[DFT-PBEsol] YScN2 (P-3m1), neutral missing N atom (next to 3 Sc and 3 Y), 48 atoms/cell (remark: doubtful): net spin moment of the cell = 0.125 μB, largest spin moment on one atom = 0.004 μB
[r²SCAN+D4] In2STe2 (Cm), neutral missing In atom, 35 atoms/cell: net spin moment of the cell = 1 μB, largest spin moment on one atom = 0.285 μB
[DFT-HSE06] Zn2CrAl3O8 (R-3m), neutral Cr on the Zn site, 28 atoms/cell: net spin moment of the cell = 10 μB, largest spin moment on one atom = 3.608 μB
[r²SCAN+rVV10] Ni2InTaO6 (R3), N substituting for O (site 1 of 2), 1 in 24: net spin moment of the cell = 1 μB, largest spin moment on one atom = 1.645 μB
[PBEsol+D3] SnGeSi2O8 (P2), neutral Si vacancy (site 1 of 2), 24-atom cell: net spin moment of the cell = 4 μB, largest spin moment on one atom = 0.627 μB
[DFT-r2SCAN] In3AlN4 (Pmm2), neutral Al vacancy, 32-atom cell: net spin moment of the cell = 3 μB, largest spin moment on one atom = 0.563 μB
[DFT-PBEsol] Te2SeO7, Bi dopant on a Te site in a sheet, 1 out of 8 (remark: doubtful: the moment doesn't fit the electron count, so bands are partly filled on this k-mesh): net spin moment of the cell = 0.553 μB, largest spin moment on one atom = 0.034 μB
[MS0] CrAl (Fd-3m), neutral missing Cr atom, 32 atoms/cell (remark: doubtful: the moment doesn't fit the electron count, so bands are partly filled on this k-mesh): net spin moment of the cell = 5.088 μB, largest spin moment on one atom = 3.017 μB
[GAM] stannite Cu2CdSnSe4 (I-42m), vanadium dopant on a Cu site, 1 out of 8 (remark: doubtful: the moment doesn't fit the electron count, so bands are partly filled on this k-mesh): net spin moment of the cell = 3.484 μB, largest spin moment on one atom = 2.675 μB
[MS-PBEl] Al3As2Sb (Pm), neutral missing As atom (site 4 of 4), 48 atoms/cell: net spin moment of the cell = 0.997 μB, largest spin moment on one atom = 0.077 μB
[r²SCAN+D3(BJ)] AgNCO (P21/m), Pb dopant on an Ag site, 1 out of 8: net spin moment of the cell = 1 μB, largest spin moment on one atom = 0.184 μB
[DFT-r2SCAN] wurtzite InAs (P63mc), Ti substituting for In, 1 in 18 (remark: doubtful: the moment doesn't fit the electron count, so bands are partly filled on this k-mesh): net spin moment of the cell = 0.750 μB, largest spin moment on one atom = 0.663 μB
[DFT-PBEsol] NaLiTe (P-62m), Bi substituting for Te (next to 6 Li and 3 Na), 5.56% Bi: net spin moment of the cell = 1 μB, largest spin moment on one atom = 0.285 μB
[DFT-PBEsol] MnFe6Ni7 (P4/mmm), Au dopant on a Ni site (site 2 of 4), x_Au = 14.3% (remark: doubtful): net spin moment of the cell = 22 μB
[r²SCAN+rVV10] Sr2MgS3 (P-3m1), neutral Sr vacancy, 24-atom cell (remark: doubtful: the moment doesn't fit the electron count, so bands are partly filled on this k-mesh): net spin moment of the cell = 1.889 μB, largest spin moment on one atom = 0.235 μB
[DFT-PBEsol] B3 BeS, Si dopant on a S site, 1 out of 27: net spin moment of the cell = 2 μB, largest spin moment on one atom = 0.477 μB
[DFT-r2SCAN] RbSn2Cl5 (Fmmm), Sb dopant on a Sn site, 1 out of 8 (remark: doubtful: two programs disagree under PBEsol): net spin moment of the cell = 1.001 μB, largest spin moment on one atom = 0.391 μB
[N12] CsNa2CuO2 (I4/mmm), neutral Cs vacancy, 30-atom cell: net spin moment of the cell = 1 μB, largest spin moment on one atom = 0.079 μB
[DFT-HSE06] alpha-TcCl3, Te dopant on a Cl site (site 2 of 3), 1 out of 18: net spin moment of the cell = 1 μB, largest spin moment on one atom = 1.554 μB
[DFT (LDA)] AgBiSBr2 (Cmcm), neutral missing Ag atom, 30 atoms/cell (remark: doubtful): net spin moment of the cell = 0.000 μB, largest spin moment on one atom = 0.000 μB
[DFT-PBEsol] Rb6HgS4 (P63mc), Br dopant on a S site (8-fold site), 1 out of 16 (remark: doubtful: the moment doesn't fit the electron count, so bands are partly filled on this k-mesh): net spin moment of the cell = 0.555 μB, largest spin moment on one atom = 0.014 μB
[MS-PBEl] Mg3Cd3Se4Te2 (P3m1), P dopant on a Se site (site 1 of 4), 1 out of 16 (remark: doubtful: the moment doesn't fit the electron count, so bands are partly filled on this k-mesh): net spin moment of the cell = 0.556 μB, largest spin moment on one atom = 0.046 μB
[r²SCAN+rVV10] Mg3Cd5Te8 (Pm), Bi substituting for Te (site 4 of 8), 1 in 16 (remark: doubtful: the moment doesn't fit the electron count, so bands are partly filled on this k-mesh): net spin moment of the cell = 0.778 μB, largest spin moment on one atom = 0.238 μB
[DFT-HSE06] ZnVAlO4 (Imma), Mg dopant on a vanadium site, 1 out of 4: net spin moment of the cell = 5 μB, largest spin moment on one atom = 1.661 μB
[DFT-PBEsol] VPd5As (P4/mmm), neutral missing Pd atom (12-fold site), 28 atoms/cell (remark: doubtful): net spin moment of the cell = 6.715 μB
[EV93] MgGaAlO4 (C2/m), Cd dopant on a Ga site, 1 out of 6: net spin moment of the cell = 0.997 μB, largest spin moment on one atom = 0.214 μB
[DFT-r2SCAN] KMgTlSiTe4 (I222), Ag dopant on a Mg site, 1 out of 4: net spin moment of the cell = 1 μB, largest spin moment on one atom = 0.104 μB
[MS0] Al6P2As3Sb (P3m1), neutral missing Al atom (site 5 of 6), 48 atoms/cell (remark: doubtful: the moment doesn't fit the electron count, so bands are partly filled on this k-mesh): net spin moment of the cell = 1.218 μB, largest spin moment on one atom = 0.308 μB
[DFT-PBEsol] Li2AgMnCl6 (P1), neutral Ag on the Li site (site 2 of 2), 30 atoms/cell: net spin moment of the cell = 12 μB, largest spin moment on one atom = 3.635 μB
[optPBE-vdW] Bi3SbSe3Te3 (Cm), Pb dopant on a Bi site (site 2 of 3), 1 out of 9 (remark: doubtful: the moment doesn't fit the electron count, so bands are partly filled on this k-mesh): net spin moment of the cell = 0.533 μB, largest spin moment on one atom = 0.052 μB
[N12-SX] Fe2O3 (R-3c), Be dopant on a Fe site, x_Be = 25%: net spin moment of the cell = 4 μB, largest spin moment on one atom = 1.206 μB
[DFT-PBEsol] Cs3ZnH5 (I4/mcm), Au dopant on a Zn site, 1 out of 4 (remark: doubtful: the moment doesn't fit the electron count, so bands are partly filled on this k-mesh): net spin moment of the cell = 0.889 μB, largest spin moment on one atom = 0.142 μB